Simulation summary

Task: estimate the r2SCAN meta-GGA result for Cu3PSe4 (Pmn21) (at 300 K).
Answer: frequency below which heat is carried in 100 nm grains (50%) 39 cm-1 and frequency below which heat is carried in 100 nm grains (90%) 91 cm-1

Task: estimate the r2SCAN+rVV10 and PBEsol result for Cs2 Gd6 N2 Te7 (C2/m).
Answer: electronic permittivity 7.80, ionic permittivity 8.86, refractive index 2.79, birefringence 0.413, reflectance below the gap 0.223 and electronic polarisability 93.6 Å³ per formula unit